DFT results

With DFT (r2SCAN), we obtain for an ordered alloy with beryllium at a site fraction x = 1/16 on the copper sublattice of Cu (space group No. 225) (Cu₁₅Be, no net charge, symmetry Im-3m, stretched along [110], other stresses zero) a separation of the copper–beryllium neighbours most extended by the load at 10% applied tensile strain of 2.830 Å.